{"compound": "diamond(111), with one H on each top C atom, after replacing 1.1 H per nm² by F", "system": "removal of one surface atom as CF(g), 0.88 nm² surface cell", "method": "RPBE//r2SCAN+rVV10", "remark": "not checked against measurements; an upper bound", "energy required for removal at the least strongly held site found, any ligands being taken from the surface [eV]": 8.90}
{"compound": "wurtzite gallium nitride", "system": "vacancy–iron complex (V_N–Fe_Ga), total spin moment of 5 μB in the +3 charge state and 4 μB in the +2 charge state, with a metastable structure in the +2 charge state", "method": "HSE", "remark": "the carrier moves to other atoms on the way, and a lower barrier may exist; from an extrapolated curve; such barriers missed their lab check, and real ones can be far lower", "classical activation energy for electron capture at charge +3, from the CC diagram [eV]": 2.16}
{"compound": "bixbyite indium oxide", "space_group": "Ia-3, cubic", "system": "silicon–nitrogen complex (Si_In–N_O), most stable geometry for each charge state", "method": "HSE", "remark": "the supercell may bias an open shell's anisotropy; not checked against measurements", "minimum principal component of the elastic dipole tensor, charge state +3, Fermi level at the valence band maximum (positive for expansion) [eV]": -6.3, "intermediate principal value of the elastic dipole tensor (positive = expansive) for charge state +3, Fermi level at the VBM [eV]": -0.1, "highest principal component of the elastic dipole tensor, P_max (charge state +3, Fermi level at the valence band maximum, positive for expansion of the host) [eV]": 7.3}
{"compound": "amorphous In-Ga-Zn-O (In:Ga:Zn = 3:2:1)", "system": "Ga atom (neighbours O at 1.85, 1.91, 1.99, 2.00 and 2.02 Å; nearest metal In at 3.04 Å; 2.62 Å from the defect) at interstitial H (charge +1; as a hydroxyl; nearest metals In at 2.6 Å, In at 2.6 Å, Ga at 2.6 Å, Ga at 2.7 Å and In at 3.0 Å)", "method": "r²SCAN", "remark": "not checked against measurements; a learned potential made the glass; without the cell's charged background, about 0.2 eV higher per unit of positive charge; with the core hole its sign may differ", "Ga 1s XPS binding energy shift (initial-state approximation) referenced to the mean of all Ga sites in the defect-free film [eV]": 0.07, "defect-induced initial-state shift in the Ga 1s binding energy of the same atom [eV]": 0.51}
{"compound": "H:3C-SiC(001) (2×1 reconstruction)", "system": "neutral P atom on C's site, 1.52 nm² surface cell", "method": "RPBE//r2SCAN+rVV10", "remark": "r2SCAN+rVV10 missed its lab check; a carrier lies partly on the slab's underside", "E_seg(8→2) (negative = favourable) [eV]": -0.43, "segregation energy from the eighth atomic layer to the fourth atomic layer (between the dimer rows) (negative if favourable) [eV]": 0.00, "segregation energy from the eighth atomic layer to the fourth atomic layer (under a dimer row) (negative if favourable) [eV]": 0.45, "ΔE_seg from layer 8 to layer 6 (negative values favour segregation) [eV]": 0.19}
{"compound": "tetragonal strontium titanate", "space_group": "I4/mcm, tetragonal", "system": "substitutional osmium on the titanium site, spin-polarized, total moment 2 μB at charge state +2 and 3 μB at charge state +1", "method": "HISS", "remark": "depends on the cell's size; may include a distortion of the host itself; this method missed its lab check", "charge-state transition level (2+/+) referenced to the VBM [eV]": 1.46, "charge-state transition level (2+/+) under the CBM [eV]": 2.60}
{"compound": "bare Ru(0001)", "system": "band of the antisymmetric C-H stretch of CH3 bonded to N (2 modes per cell) at the reacting site after the step NMe2* → MeN=CH2* + H* (earlier: NMe2 is adsorbed alone), 1.0 nm² cell", "method": "rev-vdW-DF2", "remark": "not checked against measurements; the product may have lower forms", "infrared intensity I_⊥ (per cell, field perpendicular to the surface plane) [km/mol]": 19}
{"compound": "F-terminated amorphous SiO2 (4.1 F nm⁻²)", "system": "surface O atom (bonded to Si, and to O of the adsorbate; 2.0 Å below the adsorbate-free surface's top heavy atom) beside adsorbed atomic O, θ = 0.69 nm⁻²", "method": "HSE06 ΔSCF on r2SCAN+rVV10 geometries", "remark": "its lab check passed, but had no case like this; one small patch, and a learned potential made the glass; the surface is metastable, as it has a lower form; a bond of the surface opens; less sure, as electrons probably drifted into a level that the hole pulls down", "O 1s core ionization energy (relative to the vacuum level of the surface with no adsorbate, calibrated using one experimental peak) [eV]": 539.72, "XPS chemical shift of O 1s from the substrate component [eV]": 0.91}